Calculated properties

Task: estimate the PBEsol result for neutral V<sub>Si</sub> (site 1 of 2) in ordered Ge<sub>0.25</sub>Si<sub>0.75</sub>O<sub>2</sub> in P2/m (48-atom supercell).
Answer: mean outward displacement of first-shell atoms from the defect site 0.125 Å and maximum displacement of a host atom from its unrelaxed position 0.185 Å

Task: estimate the PBE result for neutral Sn<sub>Ge</sub> in HfSnGe<sub>2</sub>O<sub>8</sub> in C222 (36-atom supercell).
Answer: mean outward displacement of first-shell atoms from the defect site 0.113 Å and maximum displacement of a host atom from its unrelaxed position 0.179 Å

Task: estimate the PBEsol result for neutral V<sub>Ge</sub> in ordered Sn<sub>0.125</sub>Ge<sub>0.125</sub>Si<sub>0.75</sub> in P-42m (32-atom supercell).
Answer: mean outward displacement of first-shell atoms from the defect site -0.322 Å and maximum displacement of a host atom from its unrelaxed position 0.570 Å

Task: estimate the r²SCAN+D3(BJ) result for neutral Bi<sub>Sb</sub> (site 4 of 5) in BiSb<sub>5</sub>Te<sub>9</sub> in P1 (30-atom supercell).
Answer: mean outward displacement of first-shell atoms from the defect site 0.053 Å and maximum displacement of a host atom from its unrelaxed position 0.086 Å

Q: What does r2SCAN give for neutral Ir<sub>Zr</sub> in ZrTaIr<sub>2</sub>Si<sub>2</sub> in Pmn2<sub>1</sub> (24-atom supercell)?
A: The mean outward displacement of first-shell atoms from the defect site is -0.037 Å and the maximum displacement of a host atom from its unrelaxed position is 0.091 Å.

Task: estimate the PBE+D3(BJ) result for neutral V<sub>W</sub> (site 1 of 2) in NbW<sub>2</sub>MoS<sub>8</sub> in P3m1 (36-atom supercell).
Answer: mean outward displacement of first-shell atoms from the defect site 0.001 Å and maximum displacement of a host atom from its unrelaxed position 0.308 Å

Q: What does r2SCAN give for neutral V<sub>Ti</sub> (site 3 of 3) in ordered Hf<sub>0.5</sub>Ti<sub>2.5</sub>WC<sub>4</sub> in C2/m (32-atom supercell)?
A: The mean outward displacement of first-shell atoms from the defect site is 0.099 Å and the maximum displacement of a host atom from its unrelaxed position is 0.116 Å.

Task: estimate the PBEsol result for a neutral Ge vacancy (site 2 of 2) in GeSi7 in Pm (32-atom cell).
Answer: mean outward displacement of first-shell atoms from the defect site -0.278 Å and maximum displacement of a host atom from its unrelaxed position 0.355 Å

Q: What does r2SCAN give for neutral V<sub>P</sub> (site 1 of 2) in In<sub>3</sub>P<sub>2</sub>As in P3m1 (24-atom supercell)?
A: The mean outward displacement of first-shell atoms from the defect site is -0.192 Å and the maximum displacement of a host atom from its unrelaxed position is 0.676 Å.

Task: estimate the PBEsol result for neutral V<sub>Mo</sub> in TiMoN<sub>2</sub> in P-3m1 (36-atom supercell).
Answer: mean outward displacement of first-shell atoms from the defect site 0.067 Å and maximum displacement of a host atom from its unrelaxed position 0.249 Å

Q: What does PBEsol give for neutral Al<sub>Sc</sub> in ScIn<sub>2</sub>AlO<sub>6</sub> in R3 (40-atom supercell)?
A: The mean outward displacement of first-shell atoms from the defect site is -0.118 Å and the maximum displacement of a host atom from its unrelaxed position is 0.145 Å.

Task: estimate the r2SCAN result for neutral V<sub>Ta</sub> in ordered Ta<sub>0.5</sub>Nb<sub>0.5</sub>C in P4/mmm (32-atom supercell).
Answer: mean outward displacement of first-shell atoms from the defect site 0.028 Å and maximum displacement of a host atom from its unrelaxed position 0.075 Å